Calculated properties

r²SCAN with spin–orbit coupling gives valence-band holes in Ag2InGaTe2Se2 (C2) (remark: The undoped crystal's own electrons and holes change the coefficient by 10 μV/K or more up to 10¹⁸ per cm³ at 600 K and up to 10¹⁹ at 900 K, and the second set's often at heavier doping and lower temperature too. Those values, of which some even have their sign reversed, hang on the gap, and on giving electrons and holes the same relaxation time. r2SCAN usually makes a gap too narrow. HSE06 gives these bands a gap of 0.99 eV) a peak τ-scaled power factor σS²/τ at 300 K of 6.4 ×10¹⁰ W/(m K² s), a peak τ-scaled power factor σS²/τ at 600 K of 19 ×10¹⁰ W/(m K² s) and a peak τ-scaled power factor σS²/τ at 900 K of 32 ×10¹⁰ W/(m K² s).
HSE06 with spin–orbit coupling predicts that electrons in alpha-SnO (P4/nmm) has a peak τ-scaled power factor σS²/τ at 300 K of 5.0 ×10¹⁰ W/(m K² s), a peak τ-scaled power factor σS²/τ at 600 K of 14 ×10¹⁰ W/(m K² s) and a peak τ-scaled power factor σS²/τ at 900 K of 25 ×10¹⁰ W/(m K² s).
HSE06 with spin–orbit coupling predicts that electrons as charge carriers in NaSH (P2_1/m) has a peak τ-scaled power factor σS²/τ at 300 K of 3.0 ×10¹⁰ W/(m K² s), a peak τ-scaled power factor σS²/τ at 600 K of 11 ×10¹⁰ W/(m K² s) and a peak τ-scaled power factor σS²/τ at 900 K of 22 ×10¹⁰ W/(m K² s).
r²SCAN with spin–orbit coupling gives electrons as charge carriers in Na2C6O4Br2·4H2O (P-1) (remark: The undoped crystal's own electrons and holes change the coefficient by 10 μV/K or more up to 10¹⁸ per cm³ at 900 K, and the second set's often at heavier doping and lower temperature too. Those values hang on the gap, and on giving electrons and holes the same relaxation time. r2SCAN usually makes a gap too narrow. HSE06 gives these bands a gap of 2.34 eV; The electrons are so heavy that they may hop rather than move in bands, which the calculation assumes) a peak τ-scaled power factor σS²/τ at 300 K of 2.1 ×10¹⁰ W/(m K² s), a peak τ-scaled power factor σS²/τ at 600 K of 1.4 ×10¹⁰ W/(m K² s) and a peak τ-scaled power factor σS²/τ at 900 K of 1.0 ×10¹⁰ W/(m K² s).
HSE06 with spin–orbit coupling gives holes in YOF (P21/c) a peak τ-scaled power factor σS²/τ at 300 K of 49 ×10¹⁰ W/(m K² s), a peak τ-scaled power factor σS²/τ at 600 K of 75 ×10¹⁰ W/(m K² s) and a peak τ-scaled power factor σS²/τ at 900 K of 83 ×10¹⁰ W/(m K² s).
r²SCAN with spin–orbit coupling gives electrons in BaAu2Te2 (I41/amd) a peak τ-scaled power factor σS²/τ at 300 K of 6.3 ×10¹⁰ W/(m K² s), a peak τ-scaled power factor σS²/τ at 600 K of 17 ×10¹⁰ W/(m K² s) and a peak τ-scaled power factor σS²/τ at 900 K of 30 ×10¹⁰ W/(m K² s).
HSE06 with spin–orbit coupling gives electrons as charge carriers in Cu2HgSnTe2S2 (Fmm2) a peak τ-scaled power factor σS²/τ at 300 K of 2.5 ×10¹⁰ W/(m K² s), a peak τ-scaled power factor σS²/τ at 600 K of 8.2 ×10¹⁰ W/(m K² s) and a peak τ-scaled power factor σS²/τ at 900 K of 15 ×10¹⁰ W/(m K² s).
r²SCAN with spin–orbit coupling predicts that valence-band holes in breyite (CaSiO3) has a peak τ-scaled power factor σS²/τ at 300 K of 14 ×10¹⁰ W/(m K² s), a peak τ-scaled power factor σS²/τ at 600 K of 14 ×10¹⁰ W/(m K² s) and a peak τ-scaled power factor σS²/τ at 900 K of 13 ×10¹⁰ W/(m K² s).